We ran Boltzmann equation in r2SCAN+rVV10, with Si's mass set to 118.7 on tetragonal Ag₂MgSiTe₄ (#82) (temperature: 300, mass of: Si, mass: 118.7) and found that its share of the lattice thermal conductivity that is tunnelling between modes at 300 K by the Boltzmann equation in r2SCAN, with one element's mass changed is 9.62 %, its share of the heat-carrying phonons' scattering that is by four-phonon collisions at 300 K by the Boltzmann equation in r2SCAN, with one element's mass changed is 26.8 %, its free path beyond which half of the heat is carried at 300 K by the Boltzmann equation in r2SCAN, with one element's mass changed is 34.3 nm, its lattice thermal conductivity along a at 300 K by the Boltzmann equation in r2SCAN, with one element's mass changed is 0.88 W/(m K), its lattice thermal conductivity along b at 300 K by the Boltzmann equation in r2SCAN, with one element's mass changed is 0.88 W/(m K) and its lattice thermal conductivity along c at 300 K by the Boltzmann equation in r2SCAN, with one element's mass changed is 0.88 W/(m K).
When a (121)-oriented orthorhombic AlS₂SeY surface (#62) is calculated with r2SCAN+rVV10, the ionization energy is 6.02 eV.